With r2SCAN+D3(BJ), we obtain for a sheet of Mg2Al2S2Se3 in P-3m1 (1 layer) an energy of cleavage of 0.3 J/m².

Calculations on a sheet of AlSiTe in R-3m (2 layers) with r2SCAN+rVV10 yield an energy of cleavage of 0.3 J/m².

Calculations on a sheet of YInSe3 in P3m1 (2 layers) with r2SCAN+D3(BJ) yield an energy of cleavage of 0.5 J/m².

Calculations on an isolated sheet of monoclinic TaSn₃SSe₇ in Pm (layer number N = 1) with optB88-vdW yield an energy of cleavage of 0.4 J/m².

Calculations on an isolated sheet of monoclinic Zr₄SnSe₁₀ in C2/m (layer number N = 1) with r2SCAN+D3(BJ) yield an energy of cleavage of 0.3 J/m².

With r2SCAN+D3(BJ), we obtain for an isolated sheet of monoclinic ScSbSe₂Te in Cm (2-layer slab) an energy of cleavage of 0.3 J/m².

Calculations on an isolated sheet of triclinic Re₂SSe₂Te in P1̄ (layer number N = 1) with r2SCAN+D3(BJ) yield an energy of cleavage of 0.4 J/m².

With r2SCAN+D4, we obtain for an isolated sheet of monoclinic USb₂O₆ in C2/m (2-layer slab) an energy of cleavage of 0.5 J/m².

Calculations on an isolated sheet of rhombohedral CdAt₂ in R3̄m (2-layer slab) with rVV10 yield an energy of cleavage of 0.3 J/m².

With r2SCAN+rVV10, we obtain for an isolated sheet of monoclinic KOsOBr₄ in C2/m (2-layer slab) (remark: doubtful) an energy of cleavage of 0.3 J/m².

With rVV10, we obtain for an isolated sheet of monoclinic Hf₃VS₂Se₆ in Cm (2-layer slab) an energy of cleavage of 0.4 J/m².

With rVV10, we obtain for an isolated sheet of trigonal PtSnMoS₆ in P312 (2-layer slab) an energy of cleavage of 0.4 J/m².

Calculations on an isolated sheet of monoclinic InAt₃ in C2/m (layer number N = 1) with rVV10 yield an energy of cleavage of 0.3 J/m².

With r2SCAN+D3(BJ), we obtain for an isolated sheet of trigonal As (arsenic) in P3̄m1 (2-layer slab) an energy of cleavage of 0.3 J/m².

With r2SCAN+rVV10, we obtain for an isolated sheet of monoclinic Ga₂TeSe in C2/m (layer number N = 1) an energy of cleavage of 0.2 J/m².

With rVV10, we obtain for an isolated sheet of tetragonal Ni₅GaSe₂ in I4/mmm (layer number N = 1) an energy of cleavage of 0.5 J/m².